First-principles data

EAM (force field) predicts that Co5AgCu2 (Pm) (+1.6% equibiaxial strain in (100)) has a volume of 12.4 Å³/atom.

DFT (PBEsol) predicts that GaB3As2Sb2 (P3m1) (pressure: 4 GPa) has a volume of 17.2 Å³/atom.

EAM (force field) gives Fe2Co3Ag3 (Pmmm) (remark: without LO-TO splitting) a highest zone-center phonon of 243 cm-1.

DFT (PBEsol) gives LaAlO3 (lanthanum aluminium oxide) (Imma) ((001) plane strained biaxially by -3%, remaining dimensions unchanged) (remark: doubtful) a hole mass (harmonic mean over directions) of 0.952 m_e.

DFT (r2SCAN) predicts that Si3GeSn2 (Imm2) ((001) plane strained biaxially by +2%, remaining dimensions unchanged) has a mean distance to the nearest neighbour of 2.516 Å, a shortest distance from Sn to its first shell of neighbours of 2.604 Å and a longest distance from Sn to its first shell of neighbours of 2.776 Å.

PET-OMAD-S (machine-learned potential) gives PbGeC2 (P-4m2) a shear modulus (Hill average) of 78.79 GPa, a Young's modulus (Hill average) of 197.3 GPa, an elastic constant C11 of 268.6 GPa, an elastic constant C12 of 36.67 GPa, an elastic constant C13 of 91.16 GPa and an elastic constant C33 of 217.3 GPa.

DFT (PBEsol) gives CoFeN2 (P-4m2) (+2.4% equibiaxial strain in (001)) a strain normal to the (001) plane of -3.224 %.

MACE-MPA-0 (machine-learned potential) gives Hg3P2 (mercuric phosphide) (Pn-3m) (remark: without LO-TO splitting) a highest zone-center phonon of 203 cm-1.